{"compound": "boron nitride", "space_group": "F-43m", "system": "N primary knock-on atom (PKA), T = 0 K, N = 184 atoms, CN = 4 (B), PKA direction [0.32 -0.48 1], 26° off the PKA→B bond vector, impact parameter b = 0.6 Å to N 4.4 Å ahead", "method": "r²SCAN molecular dynamics", "remark": "not checked against measurements; from the kinematics of one head-on collision with a free atom", "lowest Xe ion impact energy that can deliver the threshold recoil for any residual damage [eV]": 154, "threshold electron energy for any lasting knock-on damage [keV]": 271}